orthorhombic Li3AgBr4 in #31; r²SCAN+rVV10; principal EFG component Vzz at the Ag site 0.20 ×10²¹ V/m²; silver electric field gradient (EFG) asymmetry parameter 0.66